First-principles data

| crystal | symmetry | method | net magnetic moment μ [μB per atom] |
|---|---|---|---|
| lutetium molybdate | R32, #155 | PBE | 0.00 |